Calculated properties

Crystal  Space group  Theory  Remark  Average electron effective mass [m₀]
strontium lead selenide (SrPb$_{5}$Se$_{6}$)  C2/m, #12  DFT (PBEsol)  -  0.17
NaICl  P1, #1  HISS  -  0.87
LiCdBiF6  P3  hybrid DFT (HSE06)  -  0.91
lead mercury zinc sulfide (PbHg$_{2}$ZnS$_{4}$)  R3m, #160  PBEsol+D3(BJ)  -  0.15
Sr-Cd-Bi compound Sr$_{2}$CdBi$_{2}$  Cmc2$_{1}$, #36  LAK  -  0.04
sodium barium antimonide (NaBaSb)  P4/nmm, #129  DFT (PBEsol)  -  0.25
barium gallium niobium oxide (Ba$_{2}$GaNbO$_{6}$)  Fm-3m, #225  DFT (PBEsol)  doubtful  1.58
potassium aluminum sulfide (KAlS$_{2}$)  I-4m2, #119  rMGGAC  -  0.44
rubidium lithium iridium iodide (Rb$_{2}$LiIrI$_{6}$)  P-3m1, #164  vdW-DF2  -  0.76
La$_{8}$Se$_{11}$S  Pm, #6  DFT (PBEsol)  -  0.42
CsVCl6  C2/m  hybrid DFT (HSE06)  doubtful  2.85
Ba$_{4}$H$_{4}$At$_{3}$Cl  I4mm, #107  DFT (PBEsol)  -  0.51